First-principles data

- fcc Ir Σ9 (771)/(-5-57) [1-10] asymmetric tilt GB: r2SCAN (remark: may depend on the cell's size) radius of the largest interstitial hole, to the nearest nucleus 2.15 Å
- fcc Rh Σ5 (310)[001] symmetric tilt grain boundary: r2SCAN radius of the largest interstitial hole, to the nearest nucleus 2.08 Å
- Σ9 (552)/(-1-12)[1-10] asymmetric tilt grain boundary in CsCl-type NiAl: r2SCAN (remark: may depend on the cell's size) radius of the largest interstitial hole, to the nearest nucleus 2.01 Å
- asymmetric 46.4° grain boundary (12 -11 5)/(16 -3 -5) (Σ29) in fcc Cu: r2SCAN radius of the largest interstitial hole, to the nearest nucleus 1.95 Å